According to HSE06-D3(BJ)//r²SCAN+rVV10, the reaction O-H* + SiH(NMe2)3 → O-SiH(NMe2)2* + HNMe2 (first ligand exchange) on OH-terminated α-Al2O3(0001) with a bridging-OH coverage of 15.3 per nm² (1.37 nm² slab cell) (remark: r2SCAN+rVV10 missed its lab check on barriers; a more strongly bound state lies off this path) has an activation energy with respect to the adsorbed reactant of 1.48 eV and an overall reaction barrier, maximum energy rise from any state to a subsequent state, including product desorption of 1.48 eV.
According to HSE06-D3(BJ)//r²SCAN+rVV10, the reaction NH3(g) → NH2* + H* (dissociative adsorption) at neighbouring atoms of two dimers in one row (bare Ge and bare Ge) on bare Si(001)-2×1 surface (2.36 nm² slab cell) (remark: r2SCAN+rVV10 missed its lab check on barriers; a state with two lone dangling bonds may have a lower, spin-polarized form; the adsorbed state is at another site) has an activation energy with respect to the adsorbed reactant of 1.78 eV.